aqueous [In(C3H4N2)2(OH)(H2O)3]²⁺, octahedral, singlet, ligand bound by 2 ring N, protonated at ring N ×2; ligand, in any protonation state: pyrazole / B3LYP-D4/C-PCM with no outer waters / shortest bond length from In to the ligand's ring N 2.209 Å / longest bond length from In to the ligand's ring N 2.231 Å / In–O(hydroxo) bond length 2.067 Å / d$_{min}$(In–OH2) 2.274 Å / longest In–water bond distance 2.303 Å